Computed values

LAK on r²SCAN geometries gives a Ga atom (bonded to 4 O; 3.26 Å from the defect) at interstitial H (charge -1; as H on metal; nearest metals Zn at 1.7 Å, In at 2.1 Å, Zn at 2.9 Å, In at 2.9 Å and Ga at 3.3 Å) in reduced-density amorphous InGaZnO4 (ρ = 4.75 g cm⁻³) (remark: such values missed their lab check; a learned potential made the glass; usually not the lowest form at this charge) a ⁷¹Ga C_Q of -7.9 MHz.
LAK on r²SCAN geometries predicts that a Ga atom (with a share of the trapped electrons; neighbours O at 1.87, 1.90 and 1.94 Å; nearest metal Ga at 2.39 Å; 4.55 Å from the defect) at interstitial H (charge -1; as a hydroxyl; nearest metals Ga at 2.5 Å, Ga at 2.5 Å, Ga at 2.8 Å, Ga at 3.0 Å and Ga at 3.0 Å) in non-crystalline Ga2O3 (remark: such values missed their lab check; a learned potential made the glass; metals trap two of the electrons, and in HSE06 such forms are almost never as stable as charge +1; includes a lasting rearrangement of the glass) has a ⁷¹Ga C_Q of 16.4 MHz and a quadrupolar asymmetry of 0.54.